r²SCAN+rVV10 run on bare Ru(0001), surface Ru atom (bonded to 9 Ru, and to N of the adsorbate; level with the adsorbate-free surface's top heavy atom; one of 3 alike) beside the adsorbed product of the step N2H4 → NHNH2* + H* (N2H4 dissociates at a bond to H), coverage 0.99 per nm² (remark: the product may have lower forms) finished: shortest bond length Ru-Ru = 2.60 Å, longest bond length Ru-Ru = 2.76 Å, bond length Ru-N (to the adsorbate) = 2.11 Å